crystal  system  theory  remark  molecular ΔE_ads (negative for binding) [eV]
amorphous Si₃N₄ with 4.3 NH₂ and 4.3 NH per 100 Å² of surface  trimethoxy(propyl)silane adsorbed, in-plane cell area 1.16 nm²  r2SCAN+rVV10  not checked against measurements; one patch of a glass that a learned potential made; the slab has a lower form  -0.92
a-SiO₂ with an OH site density of 4.1 sites/nm²  MoOF4 adsorbed, in-plane cell area 1.45 nm²  HSE06-D3(BJ)//r2SCAN+rVV10  not checked against measurements; one patch of a glass that a learned potential made; the slab has a lower form  -0.99
a-Al₂O₃ with an OH site density of 7.2 sites/nm²  MoCl5 adsorbed on a full inhibitor layer of ethanol (bound by EtOH + OH* → C2H5O* + H2O; 5.4 per nm²), less one molecule per cell,, in-plane cell area 1.11 nm²  rev-vdW-DF2//r2SCAN+rVV10  not checked against measurements; one patch of a glass that a learned potential made; the slab has a lower form  -0.80
clean (110) facet of W  tetrakis(dimethylamido)hafnium adsorbed on a full inhibitor layer of hexafluoroacetylacetone (enol) (bound by Hhfac → C5HO2F6* + ½ H2; 2.0 per nm²), less one molecule per cell,, in-plane cell area 1.48 nm²  r2SCAN+rVV10  not checked against measurements  -1.44
bare TiN(100)  MoO2Cl2 adsorbed, 1.16 nm² cell  optB88-vdW//r2SCAN+rVV10  not checked against measurements  -4.36
amorphous HfO2 with 6.7 OH per nm²  C6H6 adsorbed, 1.19 nm² cell  ωB97M-V//r2SCAN+rVV10  not checked against measurements; one patch of a glass that a learned potential made  -0.77
clean (111) facet of Cu  HfI4 adsorbed on a full inhibitor layer of acetylacetone (enol) (bound by Hacac → C5H7O2* + ½ H2; 2.7 per nm²), in-plane cell area 1.48 nm²  optB88-vdW//r2SCAN+rVV10  not checked against measurements; it binds more strongly between the inhibitors  -0.64
Ru(0001)-(2×2)-O (0.25 ML, hcp sites)  MoF6 adsorbed, in-plane cell area 1.01 nm²  optB88-vdW//r2SCAN+rVV10  not checked against measurements  -0.80
bare Mo(110)  dicarbonyl(methylcyclopentadienyl)(nitrosyl)molybdenum adsorbed on a full inhibitor layer of (dimethylamino)trimethylsilane (bound by SiMe3(NMe2) → SiC5H14N* + ½ H2; 2.0 per nm²), less one molecule per cell,, 1.54 nm² cell  rev-vdW-DF2//r2SCAN+rVV10  not checked against measurements; the adsorbed molecule has taken so much charge that it has all but reacted  -6.23